Simulation summary

Formula & System & Method & Remark & d$_{min}$(B-N) at the B solute [Å] & Q$_{Bader}$(B solute) [e] & Boron solute atomic volume from Voronoi analysis [Å^3] \\
\hline
B at the coincidence interface of Ru(0001) with N-terminated TiN(111) & most stable site, one solute atom per 1.01 nm², matched at 16:13 surface cells, rotated by 13.9°, TiN strained by 0.3% and 0.3% & r2SCAN & an idealized interface, with no sites tried inside the TiN & 1.54 & 1.79 & 6.7 \\